Computed values

Q: What does rev-vdW-DF2 give for Ni3Cu3Sn2 (space group Pm) (ε = +2% along [100], all other strain components zero)?
A: The density of states within about 0.2 eV of the Fermi energy is 0.516 states/eV per atom.

Q: What does DFT (PBE) give for ordered Ge0.4Si0.6 (space group Cm) (at 1 GPa)?
A: The atomic volume is 21.5 Å³/atom.